Computed values

Task: estimate the DD-PBE0 on HSE06 geometries result for B on Si's site next to B on Si's site in 3C-SiC (F-43m) (3C polytype, charge -1, spin 1/2, about Cs symmetry, nucleus: Si with 4 C at 1.88 to 1.90 Å, 4.92 Å from the atom with the most spin, mean of 2 alike).
Answer: Voronoi atomic spin population ρ 0.010 electrons

Q: What does HSE06 hybrid DFT give for S on O's site next to S on O's site in monoclinic HfO2 (P21/c) (charge +1, spin 1/2, on the O site with 3 Hf at a mean 2.08 Å and the O site with 3 Hf at a mean 2.08 Å, about C1 symmetry, nucleus: Hf with 6 O at 2.04 to 2.25 Å and 1 S at 2.55 Å, 5.09 Å from the atom with the most spin) (remark: this charge is never the stable one)?
A: The Voronoi atomic spin population ρ is 0.067 electrons, the s contribution to the site's PAW-sphere spin magnetisation is 0.002 electrons, the PAW-sphere p spin population of the atom is 0.006 electrons and the d-projected spin magnetization within the atom's PAW sphere is 0.039 electrons.

Task: estimate the PBEsol on HSE06 geometries result for a substitutional In impurity neighboring a substitutional Au impurity in diamond cubic silicon (charge -1, spin 1/2, about Cs symmetry, nucleus: Au with 3 Si at 2.35 to 2.39 Å and 1 In at 2.74 Å, part of the defect, 2.38 Å from the atom with the most spin).
Answer: Voronoi atomic spin population ρ 0.139 electrons